1. Zr3TiPb2O4 (Amm2): HSE06 density of states within about 0.4 eV of the Fermi energy 0.218 states/eV per atom, spin polarization P close to the Fermi level 7.72 %, largest local spin magnetic moment μ_spin 1.303 μ_B, alloy formation enthalpy from the I4/mmm parent compounds Zr2PbO2 and Ti2PbO2 -20.04 meV/atom
2. WRuIr2 (Amm2): rev-vdW-DF2 volume per atom 14 Å3/atom
3. Be2Zn2Se3S (Cm): WC calculated band gap 2.3 eV
4. Rb2LiIrBr6 (P-3m1), (11-20) in-plane biaxial strain of -2.4%: r2SCAN+SOC calculated direct band gap 1.780 eV
5. BeHgCdO3 (Imm2): r2SCAN min. optical phonon freq. at Γ (imag. as negative) -56.96 1/cm
6. MgCd2ZnSe4 (R3m): MACE-MPA-0 (machine-learned potential) C44 13.36 GPa, Poisson's ratio (Voigt–Reuss–Hill average) 0.341, v_L (polycrystal) 3.729 km/s, transverse sound velocity v_t of the polycrystalline aggregate 1.834 km/s, θ_D from elastic constants 202.5 K
7. Au3BiS4 (I-42m): PET-OMAD-S (machine-learned potential) (remark: without LO-TO splitting) highest optical phonon frequency at Γ 277 1/cm
8. CsNa5H4F2 (Cmmm): r2SCAN (remark: doubtful: the cell and its end members may not have kept one structure) alloy formation enthalpy from the I4/mmm parent compounds Cs3H2F and Na3H2F 135.3 meV/atom
9. CaZn3Ga (I4mm): LDA calculated band gap 0.0 eV
10. Cd2MgS2Se (Imm2): PBEsol min. optical phonon freq. at Γ (imag. as negative) 52.17 1/cm, lattice thermal conductivity at room temperature, averaged over x, y and z 7.417 W/(m·K), directionally averaged lattice thermal conductivity at room temperature without isotope scattering 7.609 W/(m·K)
11. Pt2CuLi (Fm-3m): r2SCAN formation energy per atom -0.3 eV atom⁻¹
12. Mg4Ag3In (P4/mmm): HSE06 min. optical phonon freq. at Γ (imag. as negative) 64.61 1/cm